HSE06 gives Rb₂NbI₄Br₂ [C2/m] a largest absolute integrated magnetization in any Nb atomic sphere of 0.69 μ_B. r2SCAN+rVV10 predicts that GaBrF [P1̄] has a distance to the convex hull of 61 meV per atom, a crystal binding energy relative to isolated atoms of 3.47 eV atom⁻¹ and a volumetric mass density of 4.38 g/cm^3. r2SCAN+rVV10 shifted to the HSE06 gap predicts that RbI₂ [I4/mmm] has a long-wavelength refractive index of 2.39, an electronic dielectric constant of 5.71, a Δn (long-wavelength limit) of 1.578, an E_onset (direct absorption, α = 1/μm) of 2.12 eV, a calculated onset energy in excess of the band gap E_g of 0.08 eV and an E_onset (direct absorption, α = 10/μm) of 2.12 eV. r2SCAN gives ordered Mg₀.₆₂₅Zn₀.₃₇₅ [P6₃/mcm] a ΔH_f of -0.06 eV atom⁻¹.